Calculated properties

Task: estimate the r2SCAN result for a (11-20) slab of rhombohedral Ca2LaAg2Ge2 (R-3m) (thickness t = 9.1 Å).
Answer: specific surface energy 0.93 J m-2

Q: What does r2SCAN+D3(BJ) give for a (100) slab of tetragonal Ir3Zn (I4/mmm) (thickness t = 5.7 Å)?
A: The specific surface energy is 3.17 J m-2.

Task: estimate the HSE06 result for a (101) slab of tetragonal Cu2PSe4 (I-42m) (thickness t = 14.5 Å) (remark: doubtful: it includes the strain energy of another functional's geometry).
Answer: specific surface energy 0.18 J m-2

Task: estimate the r2SCAN+rVV10 result for a (100) slab of tetragonal BaCoSi (P4/nmm) (thickness t = 3.9 Å) (remark: doubtful: it includes the strain energy of another functional's geometry).
Answer: specific surface energy 1.07 J m-2

Q: What does optB86b-vdW give for a (100) slab of tetragonal Hf4NiGe (I422) (thickness t = 12.9 Å) (remark: doubtful: it includes the strain energy of another functional's geometry)?
A: The specific surface energy is 2.37 J m-2.

Task: estimate the SevenNet-0 (machine-learned potential) result for a (100) slab of tetragonal CsNa2CuS2 (I4/mmm) (thickness t = 7.4 Å) (remark: doubtful: the cells may differ in a second way, such as a distortion that only some of them made, so their differences needn't come from the stated change).
Answer: specific surface energy 0.27 J m-2

Task: estimate the PBEsol result for the (100) surface of ScHfSn (P4/nmm) (8.4 Å film).
Answer: specific surface energy 1.68 J m-2

Task: estimate the HSE12s result for a (10-10) slab of hexagonal Y6PdBi2 (P-62m) (thickness t = 21.7 Å) (remark: doubtful: it includes the strain energy of another functional's geometry).
Answer: specific surface energy 0.80 J m-2

Task: estimate the mBEEF result for a (110) slab of tetragonal CsRb4Br5 (I4/mmm) (thickness t = 13.9 Å) (remark: doubtful: it includes the strain energy of another functional's geometry).
Answer: specific surface energy 0.12 J m-2

Q: What does PBEsol give for a (110) slab of tetragonal Nb5Pd4Au (P4/mmm) (thickness t = 3.9 Å)?
A: The specific surface energy is 2.30 J m-2.

Task: estimate the TM result for the (10-10) surface of WTiC2 (P31m) (14.8 Å film) (remark: doubtful: it includes the strain energy of another functional's geometry).
Answer: specific surface energy 1.91 J m-2

Task: estimate the N12 result for the (100) surface of MgLaIrSi2 (I-4m2) (6.2 Å film).
Answer: specific surface energy 1.72 J m-2

Task: estimate the r2SCAN+D3(BJ) result for a (110) slab of cubic Ra2LuMoO6 (Fm-3m) (thickness t = 5.9 Å).
Answer: specific surface energy 1.46 J m-2

Task: estimate the HSE06 result for a (11-20) slab of rhombohedral HfTiNi2Si2 (R3m) (thickness t = 7.9 Å) (remark: doubtful: it includes the strain energy of another functional's geometry).
Answer: specific surface energy 2.56 J m-2

Q: What does r2SCAN give for the (11-20) surface of IrCo2AgAl4 (R-3m) (10.4 Å film)?
A: The specific surface energy is 1.59 J m-2.

Q: What does PET-OMat-S (machine-learned potential) give for a (001) slab of orthorhombic MgHf5Ir6 (Immm) (thickness t = 19.6 Å)?
A: The specific surface energy is 1.78 J m-2.

Q: What does SG4 give for a (11-20) slab of rhombohedral Cd4S3Te (R3m) (thickness t = 10.6 Å) (remark: doubtful: it includes the strain energy of another functional's geometry)?
A: The specific surface energy is 0.26 J m-2.

Q: What does LDA give for the (110) surface of IrPtSi (F-43m) (11.9 Å film) (remark: doubtful: it includes the strain energy of another functional's geometry)?
A: The specific surface energy is 2.45 J m-2.

Q: What does HSE06 give for a (100) slab of tetragonal RuRh8 (I4/mmm) (thickness t = 4.0 Å) (remark: doubtful: it includes the strain energy of another functional's geometry)?
A: The specific surface energy is 2.41 J m-2.

Q: What does Stillinger-Weber (force field) give for a (110) slab of tetragonal CdS (P4_2/mnm) (thickness t = 7.5 Å)?
A: The specific surface energy is 0.90 J m-2.

Task: estimate the HSE06 result for a (11-20) slab of trigonal RbGaSbH (P3m1) (thickness t = 8.7 Å).
Answer: specific surface energy 0.36 J m-2

Task: estimate the r2SCAN result for the (100) surface of BaCuAlSi2 (I-4m2) (8.7 Å film).
Answer: specific surface energy 0.83 J m-2

Task: estimate the r2SCAN result for a (11-20) slab of trigonal TiWN2 (P3m1) (thickness t = 6.1 Å).
Answer: specific surface energy 1.37 J m-2

Task: estimate the HSE06 result for a (101) slab of tetragonal CuGa2Te4 (I-42m) (thickness t = 5.2 Å) (remark: doubtful: it includes the strain energy of another functional's geometry).
Answer: specific surface energy 0.40 J m-2

Q: What does BEEF-vdW give for the (100) surface of Sb5Se5S2 (C2/m) (19.7 Å film) (remark: doubtful: it includes the strain energy of another functional's geometry)?
A: The specific surface energy is 0.29 J m-2.

Task: estimate the PBEsol result for a (010) slab of orthorhombic Mg3PtPd (Cmcm) (thickness t = 15.9 Å).
Answer: specific surface energy 0.67 J m-2

Q: What does LDA give for a (100) slab of tetragonal YSc2Sb3 (I4/mmm) (thickness t = 4.2 Å) (remark: doubtful: it includes the strain energy of another functional's geometry)?
A: The specific surface energy is 1.09 J m-2.

Task: estimate the r2SCAN+D3(BJ)-ATM result for a (110) slab of monoclinic Ba4SiCl4 (C2/m) (thickness t = 13.2 Å).
Answer: specific surface energy 0.54 J m-2

Q: What does HSE06 give for a (111) slab of ceria (CeO2) (Fm-3m) (thickness t = 12.5 Å)?
A: The specific surface energy is 0.78 J m-2.
Experiment gives CeO2 (Fm-3m) a mean surface energy of 1.16 J/m² (surface enthalpy, anhydrous surface, averaged over facets, calorimetry on nanoparticles).

Task: estimate the r2SCAN+rVV10 result for a (110) slab of tetragonal Rh4NiIn5 (P4/mmm) (thickness t = 6.6 Å).
Answer: specific surface energy 1.49 J m-2

Q: What does optB86b-vdW give for the (11-20) surface of YAgSe2 (P-3m1) (12.1 Å film) (remark: doubtful: it includes the strain energy of another functional's geometry)?
A: The specific surface energy is 0.79 J m-2.

Q: What does PET-OMat-S (machine-learned potential) give for a (110) slab of cubic ZrIrPdAl (F-43m) (thickness t = 9.0 Å)?
A: The specific surface energy is 1.33 J m-2.